Simulation summary

Formula & System & Method & Solute-to-nearest-W distance for the B solute [Å] & Atoms-in-molecules (AIM) charge of the B solute atom [e] & Voronoi volume of the B solute [Å^3] \\
\hline
B solute at the Σ9(114)[1-10] STGB in bcc W & most energetically favourable site, 1 impurity atom per 0.85 nm² & r2SCAN meta-GGA & 2.27 & -1.21 & 11.0 \\